HSE06 hybrid DFT predicts that tetragonal iron trigallide (FeGa3) (space group P42/mnm, tetragonal) has a computed E_gap of 0.9 eV.

r2SCAN+rVV10 predicts that hexagonal Hf5CuSb3 (hafnium copper antimonide) (space group P63/mcm, hexagonal) has a theoretical density of 12.29 g/cm^3, a formation energy ΔE_cp relative to the most competing phases of -28 meV per atom, an E_coh of 5.68 eV/atom and a D(E_F) of 0.41 per eV per atom.